rhombohedral Rh2Se3 (space group R-3c)
functional: r²SCAN
density ρ: 7.74 g/cm³
energy relative to competing phases: 6 meV per atom
cohesive energy of the solid: 4.20 eV atom⁻¹
DOS(E_F): 0.05 per eV per atom

CsPd3Bi3 (space group P63/m)
functional: r2SCAN+rVV10
density ρ: 8.53 g/cm³
energy relative to competing phases: 79 meV per atom
cohesive energy of the solid: 3.40 eV atom⁻¹
DOS(E_F): 0.59 per eV per atom

cubic ZrTc2 (space group Fd-3m)
functional: r²SCAN
density ρ: 9.35 g/cm³
energy relative to competing phases: 25 meV per atom
cohesive energy of the solid: 6.40 eV atom⁻¹
DOS(E_F): 1.18 per eV per atom

orthorhombic LiSc2NiC4 (space group Immm)
functional: r²SCAN
density ρ: 3.98 g/cm³
energy relative to competing phases: 90 meV per atom
cohesive energy of the solid: 5.89 eV atom⁻¹
DOS(E_F): 0.18 per eV per atom

cubic LuRh3 (space group Pm-3m)
functional: r2SCAN+rVV10
density ρ: 12.97 g/cm³
energy relative to competing phases: 7 meV per atom
cohesive energy of the solid: 6.10 eV atom⁻¹
DOS(E_F): 0.90 per eV per atom

hexagonal Ru5B7 (space group P-6m2)
functional: r²SCAN
density ρ: 8.49 g/cm³
energy relative to competing phases: 2 meV per atom
cohesive energy of the solid: 6.59 eV atom⁻¹
DOS(E_F): 0.20 per eV per atom

tetragonal YPt2B2C (yttrium platinum borocarbide) (space group I4/mmm)
functional: r²SCAN
density ρ: 11.05 g/cm³
energy relative to competing phases: 62 meV per atom
cohesive energy of the solid: 6.61 eV atom⁻¹
DOS(E_F): 0.37 per eV per atom

hexagonal Lu3Pd3SbAs2 (space group P-62m)
functional: GGA-PBEsol
density ρ: 10.99 g/cm³
DOS(E_F): 0.14 per eV per atom